Within RPBE, diffusion of the N vacancy along the Σ5 (001) twist grain boundary in rock-salt TiN (remark: not checked against measurements) is found to have a segregation energy relative to the same defect in bulk TiN (negative = favourable) of -0.94 eV.